DFT results

r2SCAN+rVV10 gives the etch step (*Ge)2(*GeH)GeF + HF(g) + HF(g) → (*Ge)2GeF2 + *GeH2 + HF(g) (HF breaking the Ge-Ge dimer bond, with a second HF as the proton's relay) on Ge(100)-(2×1):H with one H per dimer atom (supercell cross-section 1.28 nm²) a Ge–F distance of the newly created bond at the product geometry of 1.75 Å and a Ge–H distance of the newly created bond at the product geometry of 1.53 Å. r2SCAN+rVV10 gives the etch step (*Si)2(*SiF)GeF + HF(g) → (*Si)2GeF2 + *SiHF (HF breaking the Ge-Si dimer bond) on Si₀.₅Ge₀.₅(100)-(2×1) surface, each dimer atom capped by one F (initial Ge site coordination: 1 F at 1.74 Å + 3 Si at 2.40/2.41/2.46 Å, A_cell = 1.22 nm²) (remark: one random arrangement of the alloy) an equilibrium length of the newly formed Ge-F bond in the optimized product structure of 1.73 Å and an equilibrium length of the newly formed Si-H bond in the optimized product structure of 1.47 Å. r2SCAN+rVV10 gives the etch step (*Ge)SiF3 + F2(g) → *GeF + SiF4(g) (F2 breaking the last Si-Ge back bond; once the site has reacted with 2 F2; Ge in place of three of the site's Si neighbours) on Si(100)-(2×1), with one F on each dimer atom (1.18 nm² cell) an equilibrium length of the newly formed Ge-F bond in the optimized product structure of 1.79 Å.